orthorhombic RhRuO4 (Cmmm, orthorhombic) by r²SCAN => theoretical density 7.13 g/cm^3, decomposition energy ΔE_d (compound minus competing phases) -9 meV per atom, E_coh per atom 4.95 eV per atom, N(E_F) 0.24 per eV per atom
tetragonal FeGa2Al6 (I4/mmm, tetragonal) by r²SCAN => spin polarization of the current (negative for minority spin) 0.00 %, min. plasma freq. over all directions 3.84 eV, largest plasma energy ħω_p along any direction 7.11 eV, ρλ product 10.9 10⁻¹⁶ Ω m², ρλ along the best axis 8.5 10⁻¹⁶ Ω m², ρ × λ (worst-case axis) 24.5 10⁻¹⁶ Ω m²